Calculated properties

DFT (LDA) run on CsCl-type PdCa (Pm-3m, No. 221) finished: stiffness matrix element C11 = 91.31 GPa, stiffness matrix element C12 = 64.91 GPa, stiffness matrix element C44 = 35.22 GPa, ν_H = 0.354, longitudinal acoustic velocity (polycrystalline average) = 4.136 km/s, S-wave velocity of the polycrystalline material = 1.964 km/s
MACE-MPA-0 (machine-learned potential) run on TiMoC (R3m) (remark: doubtful: the cell is unstable against strain in DFT) finished: stiffness matrix element C11 = 371.9 GPa, stiffness matrix element C12 = 150.4 GPa, stiffness matrix element C13 = 125.6 GPa, stiffness matrix element C33 = 300.8 GPa, stiffness matrix element C44 = 0.94 GPa
MACE-MPA-0 (machine-learned potential) run on NaZnN (F-43m, No. 216) (remark: doubtful: the cell is unstable against strain in DFT) finished: stiffness matrix element C11 = 214.2 GPa, stiffness matrix element C12 = 24.57 GPa, stiffness matrix element C44 = -103.2 GPa
MACE-MPA-0 (machine-learned potential) run on TaInN2 (P3m1, No. 156) (remark: doubtful: it relaxed to a cell whose proportions differ from the given one's by over 8%) finished: stiffness matrix element C11 = 104.0 GPa, stiffness matrix element C12 = 55.93 GPa, stiffness matrix element C13 = -3.17 GPa, stiffness matrix element C33 = 68.67 GPa, stiffness matrix element C44 = 0.24 GPa
PET-MAD-S 1.6 (machine-learned potential) run on AgInSn (R3m) finished: stiffness matrix element C11 = 52.12 GPa, stiffness matrix element C12 = 47.88 GPa, stiffness matrix element C13 = 52.51 GPa, stiffness matrix element C33 = 67.57 GPa, stiffness matrix element C44 = -21.78 GPa
DFT-PBEsol run on In2BAs2Sb (I-4m2, No. 119) (remark: doubtful: the cell is unstable against strain in DFT) finished: stiffness matrix element C11 = 58.16 GPa, stiffness matrix element C12 = 74.80 GPa, stiffness matrix element C13 = 50.90 GPa, stiffness matrix element C33 = 96.64 GPa, stiffness matrix element C44 = 26.60 GPa
DFT-PBEsol run on calcium digermanide (I4/mmm, No. 139) (remark: doubtful: the cell is unstable against strain in DFT) finished: stiffness matrix element C11 = 53.42 GPa, stiffness matrix element C12 = 30.22 GPa, stiffness matrix element C13 = 10.48 GPa, stiffness matrix element C33 = 169.9 GPa, stiffness matrix element C44 = -21.26 GPa
EAM (force field) run on TiAl2 (Fm-3m, No. 225) finished: stiffness matrix element C11 = 41.14 GPa, stiffness matrix element C12 = 63.43 GPa, stiffness matrix element C44 = -26.30 GPa
PET-OMAD-S (machine-learned potential) run on anatase-type zirconia finished: stiffness matrix element C11 = 320.0 GPa, stiffness matrix element C12 = 105.8 GPa, stiffness matrix element C13 = 136.9 GPa, stiffness matrix element C33 = 204.9 GPa, stiffness matrix element C44 = -1.58 GPa
EAM (force field) run on Ta2PtAl5 (P4/mmm) (remark: doubtful: it relaxed to a cell whose proportions differ from the given one's by over 8%) finished: stiffness matrix element C11 = 159.9 GPa, stiffness matrix element C12 = 183.0 GPa, stiffness matrix element C13 = 101.7 GPa, stiffness matrix element C33 = 139.2 GPa, stiffness matrix element C44 = 35.54 GPa
DFT (LDA) run on YGaN2 (I-42d) (remark: doubtful: the cell is unstable against strain in DFT) finished: stiffness matrix element C11 = 397.5 GPa, stiffness matrix element C12 = 135.8 GPa, stiffness matrix element C13 = 115.0 GPa, stiffness matrix element C33 = 115.5 GPa, stiffness matrix element C44 = 59.31 GPa
PET-OMat-S (machine-learned potential) run on Mo3Al5 (P4/mmm) (remark: doubtful: the cell is unstable against strain in DFT) finished: stiffness matrix element C11 = 155.1 GPa, stiffness matrix element C12 = 196.0 GPa, stiffness matrix element C13 = 107.6 GPa, stiffness matrix element C33 = 206.1 GPa, stiffness matrix element C44 = 70.24 GPa